{"compound": "rhombohedral HfScN2", "space_group": "R-3m, no. 166", "method": "DFT (r2SCAN)", "volume [Å³/atom]": 11.5}
{"compound": "tetragonal AuNi2Hf2", "space_group": "P4/mbm, no. 127", "method": "PET-OMat-S (machine-learned potential)", "volume [Å³/atom]": 16.1}